First-principles data

ordered Zr0.5Ti0.5Se2.5S0.5 in Pm | r²SCAN+D3(BJ) | Γ-point frequency of the computational cell's topmost phonon branch 444.2 cm^-1 | ΔH_mix relative to ZrTiS6 (Pm) and ZrTiSe6 (Pm) 10.38 meV/atom
Sr2Li2CoO2S2 in I4/mmm | OFR2 | mean density of states in a window of roughly ±0.2 eV centred on EF 0.251 states/eV per atom | spin polarization near the Fermi level -63.28 % | largest local spin magnetic moment μ_spin 1.318 μB
Cu2CdPbS2Te2 in Fmm2, at 2 gigapascals | PBEsol | average volume per atom 24.8 Å³ per atom
barium strontium vanadium oxide (BaSr2V2O8) in R3m | HSE06 | average volume per atom 14.8 Å³ per atom
Pb3CdSe2Te2 in R3m | LDA | min. optical phonon freq. at Γ (imag. as negative) 41.90 cm^-1
In4GaAs3Sb2 in R3m, at 1.5 GPa | r²SCAN | volumetric change -2.696 %
ordered Mg0.4Cd0.6S0.4Te0.6 in Imm2 | PET-MAD-S 1.6+D3(BJ) (machine-learned potential) | average volume per atom 29.5 Å³ per atom
ZrTa3Si3GeTe4 in Cm | r²SCAN+D3(BJ) | average distance from Si to its 8 nearest neighbors 2.597 Å | average distance from Ge to its 8 nearest neighbors 2.612 Å
tungsten aluminum carbide (W2AlC) in P63/mmc | PBEsol | mean density of states in a window of roughly ±0.2 eV centred on EF 0.618 states/eV per atom
W3Cu2Al3 in P3m1 | PBEsol | B0 157 GPa
L12 ZrAl3 in Pm-3m, at 6 gigapascals | r²SCAN | mean density of states in a window of roughly ±0.2 eV centred on EF 0.415 states/eV per atom | mean Fermi velocity ⟨vF⟩ 7.656 10⁵ m/s
intermetallic LiTiRhPb in F-43m, uniaxial strain ε = +1% along [001] | MS-B86bl | average volume per atom 16.2 Å³ per atom